With LDA, we obtain for MgLi2 in Fd-3m (-1% biaxial strain in the (001) plane) a theoretical band gap of 0.00 eV.
Calculations on ScYSi2O7 in C2/c (C2 order with 33% unlike pairs) with r2SCAN yield a theoretical band gap of 5.02 eV.
As measured, WMgSr2O6 (I4/m) has an optical gap of 3.6 eV (onset of absorption, approximate). Calculations on double perovskite WMgSr2O6 in I4/m with HSEsol yield a theoretical band gap of 4.29 eV.
Calculations on SnZnO2 in P4mm with RPBE yield a theoretical band gap of 1.53 eV.
Calculations on Bi5SbTe6 in P3m1 with PBE+D3(BJ) yield a theoretical band gap of 0.00 eV.
With r2SCAN, we obtain for Sr2ZrTiO6 in P4mm a theoretical band gap of 2.40 eV.
With r2SCAN+rVV10, we obtain for AgLuPF in R3m (at 8 GPa) a theoretical band gap of 0.69 eV.
Calculations on InAgPI in R3m (on the lattice of NaInPI) with PBE yield a theoretical band gap of 0.00 eV.